[PBEsol] Nb4Mo3Ru (Pmmm): volume = 16.1 Å³/atom
[PBEsol] trigonal ordered Sn0.25Ge1.75C (No. 156) (remark: without LO-TO splitting): highest zone-center phonon = 662 cm-1
[PBEsol] hexagonal LaIrP (No. 194) (remark: doubtful: the average over energy may be far from the value at the Fermi level itself, and can even change the other way): density of states within about 0.2 eV of the Fermi level = 0.836 states/eV per atom
[r2SCAN+rVV10] orthorhombic ordered Cd0.2Zn0.8S0.2Te0.8 (No. 44): hole mass (harmonic mean over directions) = 0.248 m_e
[r2SCAN+SOC] Ta2Nb2CN (P3m1): volume = 13.7 Å³/atom
[r²SCAN] lime (CaO): mean electronic relative permittivity = 3.522, long-wavelength refractive index (mean over directions) = 1.877, birefringence (extraordinary less ordinary index) = 0.000 [experiment: electronic permittivity = 3.28 (square of refractive index), refractive index = 1.8396 (cubic, single crystal, at 589 nm, 298 K)]
[HSE06] rhombohedral ScLiSTe (No. 166): calculated smallest direct gap = 2.522 eV
[PBEsol] tetragonal Y2TiMoO8 (No. 82): lowest optical phonon at the zone centre (negative if imaginary) = 96.49 cm⁻¹, mean electronic relative permittivity = 5.107, long-wavelength refractive index (mean over directions) = 2.260, birefringence (extraordinary less ordinary index) = -0.075